PBE run on rhombohedral Ga2AlN3 [R3], +1.2% biaxial strain in the (0001) plane (remark: without LO-TO splitting) finished: highest zone-center phonon = 667 cm-1
rVV10 run on NiTaSe2Te2 [P-6m2] finished: formation energy = -0.38 eV/atom
EAM (force field) run on cubic Ag [Fm-3m] finished: bulk modulus = 104 GPa [lab value: bulk modulus = 103.6 GPa (fcc, 298 K)]
r2SCAN run on cubic CoGe [P2_13], on the lattice of CoSi finished: mean distance to the nearest neighbour = 2.296 Å, mean distance from the Ge site to its 13 nearest neighbours = 2.518 Å